Simulation summary

Q: What does HSE06@PBE give for monoclinic GeSi₃ in P2/m, no. 10 (uniaxial strain ε = -1% along [100])?
A: The calculated smallest direct gap is 0.909 eV.

Task: estimate the r²SCAN result for orthorhombic BaSrZrTiO₆ in Pmm2, no. 25 (+1.5% biaxial strain parallel to (001)).
Answer: calculated smallest direct gap 3.100 eV

Measurements on ZnTiO3 (R-3) find a band gap of 3.1 eV.
Task: estimate the HSE result for ecandrewsite (zinc metatitanate).
Answer: calculated smallest direct gap 4.772 eV

Q: What does LDA give for rhombohedral SnSi₆C₇ in R3m, no. 160 (uniaxial strain ε = +3% along [11-20])?
A: The calculated smallest direct gap is 2.340 eV.